Computed values

[PET-OMat-S (machine-learned potential)] MnOsSi₂ (P2₁, no. 4): incompressibility = 186 GPa
[MACE-MPA-0 (machine-learned potential)] Y₃CoAg₂ (P4/mmm, no. 123): lowest optical phonon frequency at Γ (imaginary shown as negative) = 56.41 cm⁻¹
[r2SCAN] Ti5AlC2 (P-6m2): D(E) averaged from about 0.2 eV below to about 0.2 eV above E_F = 0.424 states/eV per atom
[r2SCAN] Ti₅Ga (Cmmm, no. 65): incompressibility = 118 GPa
[SOGGA11] SeO3 (P-421c): strong optical absorption onset E_onset at 10 μm⁻¹ = 3.671 eV, reflectivity at 589 nm = 11.74 %, n(589 nm) = 2.042, extinction coefficient at 589 nm = 0.000, n(193 nm) = 2.409, extinction coefficient at 193 nm = 0.618
[r2SCAN] Ga₆NP₃As₂ (Pm, no. 6): Ga-site bond distance averaged over the first neighbor shell = 2.308 Å
[TASK] C2H8N4O3 (P21/c), at 0.5 GPa (remark: doubtful): electron effective mass = 4.31 mₑ
[r2SCAN] Ti₃Co₂Au₃ (P6̄2m, no. 189): atomic volume = 15 A^3/atom
[PBEsol] Sr₂TaNbN₂O₄ (P4cc, no. 103): electron effective mass = 0.52 mₑ
[r2SCAN+rVV10] Mo2Re2S3Te5 (P3m1) (remark: doubtful): heat of formation = -0.3 eV per atom
[LDA] Cr₃Sn (Pm3̄n, no. 223) (remark: without LO-TO splitting): top zone-centre optical mode = 307 cm⁻¹
[vdW-DF2] TaSiC₂ (P4̄m2, no. 115): lowest optical phonon frequency at Γ (imaginary shown as negative) = 207.2 cm⁻¹